DFT results

formula & symmetry & system & method & remark & result & lab value \\
\hline
Sr$_{24}$TaNb$_{15}$O$_{64}$ (strontium tantalum niobium oxide) & #160 & - & r2SCAN meta-GGA & - & mass per unit volume 4.79 g/cc; decomposition energy (negative if stable) 65 meV atom⁻¹; cohesive energy per atom 6.31 eV/atom & - \\
open-framework Si (Si24) & Cmcm & - & r2SCAN meta-GGA & - & elongation of the Wulff shape 1.15; degree of flatness of the equilibrium particle shape 1.06; percentage of total facet area from the dominant form in the equilibrium morphology 23 %; surface energy weighted by Wulff facet area fractions 1.288 J/m2; formation energy ΔE$_f$ for a 5 nm crystallite 0.329 eV/atom; equilibrium crystal shape (ECS) sphericity Ψ 0.96 & Si (Fd-3m): surface energy 1.24 J/m² \\
ScZn2Ge2 & Cmcm & - & r2SCAN meta-GGA & - & modulus of elasticity in shear 59 GPa; Young's modulus of elasticity 145 GPa & - \\
NaLaW2O8 & I-4 & - & HSE06+D3 & - & calculated E$_{gap}$ 5.79 eV & NaLaW2O8 (I41/a): optical gap 4.07 eV (powder, UV absorption spectroscopy) \\
LaSc$_2$O$_4$ (lanthanum scandium oxide) & #63 & (131) surface & r2SCAN+rVV10 & - & surface energy per unit area 1.30 J/m2 & - \\
Na(O2)2 & P2/m & (102) surface & r2SCAN meta-GGA & - & ionisation energy 5.01 eV & - \\
Cu2HgSnTe3Se & Cm & - & r2SCAN+rVV10 & - & mass per unit volume 6.66 g/cc; decomposition energy (negative if stable) 16 meV atom⁻¹; cohesive energy per atom 3.03 eV/atom & - \\
Y$_2$Bi$_2$As$_2$Se$_3$ & #164 & - & the RPA on parting layers (on PBEsol's orbitals, with r2SCAN+D4's spacing and relaxation) & - & RPA exfoliation energy 22.0 meV/Å² & - \\
Ho$_3$RhO$_6$ (holmium rhodium oxide) & #148 & (21-31) surface & r2SCAN meta-GGA & may be polar & surface energy per unit area 1.54 J/m2 & - \\
VOCl & Pmmn & - & r2SCAN+rVV10 & - & modulus of elasticity in shear 29 GPa; Young's modulus of elasticity 71 GPa & - \\
Sb$_3$Se$_2$ & #166 & - & r2SCAN+rVV10 & - & specific surface energy of the easiest face in its most favourable termination 0.26 J/m2; electron work function for the energetically most favorable surface orientation and termination 4.80 eV & - \\
CaPd$_2$Si$_2$ (calcium palladium silicide) & #139 & neutral calcium-site vacancy (V$_{\mathrm{Ca}}$) & r2SCAN meta-GGA & - & total magnetic moment difference (cell with one vacancy minus perfect cell) 0.00 μ_B & - \\
Mg$_2$ZnBN$_3$(11-20) surface & #194 & - & r2SCAN meta-GGA & - & surface energy per unit area 1.22 J/m2 & - \\
WC-type niobium(III) nitride & - & B as a dilute alloying solute & r2SCAN meta-GGA & - & solution energy of B on the N site 0.98 eV; heat of solution of boron on the nitrogen sublattice at the solubility limit 2.19 eV; change in supercell volume on replacing one nitrogen atom with boron 2.7 Å^3 & - \\
NiCu$_5$ intermetallic & #164 & - & r2SCAN meta-GGA & - & enthalpy of formation 0.01 eV/atom & - \\
La$_5$Bi$_2$O$_{12}$ (lanthanum bismuth oxide) & #12 & - & r2SCAN meta-GGA & - & calculated E$_{gap}$ 0.00 eV & - \\
Sr$_2$Hf$_7$O$_{16}$ (strontium hafnium oxide) & #148 & - & PBE0 & - & enthalpy of formation -3.58 eV/atom & - \\
Cd5Te4Se & P3m1 & (10-11) surface & r2SCAN+rVV10 & perhaps lowered by a distortion & surface energy per unit area 0.40 J/m2 & - \\
zinc-blende GeSi & F-43m & - & r2SCAN meta-GGA & - & mass per unit volume 3.92 g/cc; decomposition energy (negative if stable) 14 meV atom⁻¹; cohesive energy per atom 4.26 eV/atom & - \\
Zr$_3$N (zirconium nitride) & #167 & (11-23) surface & r2SCAN meta-GGA & - & work function 3.74 eV & - \\
LiMgBN$_2$ & #119 & neutral nitrogen-site vacancy (V$_{\mathrm{N}}$) & r2SCAN meta-GGA & unsure & total magnetic moment difference (cell with one vacancy minus perfect cell) 0.00 μ_B & - \\
Mo3Se4 & R-3 & - & DFT (PBEsol) & - & surface energy weighted by Wulff facet area fractions 0.40 J/m2; degree of flatness of the equilibrium particle shape 1.03; elongation of the Wulff shape 1; formation energy ΔE$_f$ for a 5 nm crystallite -0.475 eV/atom & - \\
TiV$_3$Al$_2$C$_2$ (titanium vanadium aluminum carbide) & #156 & - & r2SCAN meta-GGA & - & cell volume per atom 12.3 Å3/atom & - \\
Y$_4$TeS$_2$ & #166 & - & r2SCAN+D4 & - & elongation of the Wulff shape 1.1; degree of flatness of the equilibrium particle shape 1; surface energy weighted by Wulff facet area fractions 0.76 J/m2; formation energy ΔE$_f$ for a 5 nm crystallite -1.572 eV/atom & - \\